Calculations on ordered MoGe0.5Si1.5 (P4/nmm, #129) with PET-OMAD-S (machine-learned potential) (remark: without LO-TO splitting) yield a highest optical phonon frequency at Γ of 408 1/cm.

With B3PW91, we obtain for Ge5Si (I-4m2, #119) (biaxially strained by +0.8% in the (001) plane) (remark: doubtful: the k-mesh, or the interpolation on it, may be too coarse) a calculated band gap of 1.19 eV.

Calculations on CuInSn (P4/nmm, #129) with PET-OMat-S (machine-learned potential) yield a G_Hill of 19.37 GPa, a Hill-averaged Young's modulus of 52.16 GPa, an energy relative to the F-43m phase of 0.84 meV per atom, a polycrystalline Poisson's ratio ν (Hill average) of 0.346, a speed of sound (longitudinal, polycrystalline) of 3.334 km s⁻¹ and a shear sound speed (polycrystalline) of 1.617 km s⁻¹.

Calculations on ordered HfSi0.5Ge0.5 (Pmn21, #31) with PBEsol yield a speed of sound (longitudinal, polycrystalline) of 4.928 km s⁻¹, a shear sound speed (polycrystalline) of 2.826 km s⁻¹ and a θ_D from elastic constants of 361.9 K.

With r2SCAN, we obtain for AcScWO6 (P312) (remark: without LO-TO splitting) a highest optical phonon frequency at Γ of 799 1/cm.

Calculations on IrTi (Cmmm, #65) with PBEsol yield a shear sound speed (polycrystalline) of 2.444 km s⁻¹ and a θ_D from elastic constants of 335.0 K.

With PBEsol, we obtain for ZnN6 (C2) (+3% uniaxial strain along [100]) (remark: without LO-TO splitting) a highest optical phonon frequency at Γ of 2219 1/cm.

With LDA, we obtain for InPtTa (F-43m, #216) an average volume per atom of 19.3 Å^3/atom.

Calculations on CGe3Si3Ta (Pmm2, #25) with PBEsol yield an average volume per atom of 18.8 Å^3/atom.

With LDA, we obtain for AsBGaSb (Cc, #9) a wavenumber of the lowest-lying optical phonon at the Brillouin zone centre (negative if imaginary) of 86.81 1/cm.

With PBEsol+DMFT, we obtain for Al3RhRu2 (P4/mmm, #123) a largest local d moment surviving at long times in the paramagnet of 0.114 μB, a largest instantaneous d-shell moment m_inst of 1.383 μB and a quasiparticle mass renormalisation of 1.166.

With rev-vdW-DF2, we obtain for Cd2Hg2ZnTe5 (Cm) (remark: doubtful: it includes the strain energy of another functional's geometry) a heat of formation of -0.26 eV atom⁻¹.

Calculations on AlH5Rb2 (P4/mmm, #123) with HSE12 yield a calculated band gap of 3.54 eV.

Calculations on AgBiNa2 (Cmcm, #63) with r2SCAN yield a hole conductivity effective mass (directional harmonic mean) of 0.416 m_0, a G_Hill of 14.33 GPa, a Hill-averaged Young's modulus of 35.95 GPa, a polycrystalline Poisson's ratio ν (Hill average) of 0.254 and a speed of sound (longitudinal, polycrystalline) of 2.811 km s⁻¹.

With optB88-vdW, we obtain for K2NiF4-type dibarium stannate (biaxially strained by +0.8% in the (001) plane) a calculated band gap of 2.21 eV.

With MACE-MPA-0 (machine-learned potential), we obtain for SnTaTi2 (Fm-3m, #225) an average volume per atom of 17.1 Å^3/atom.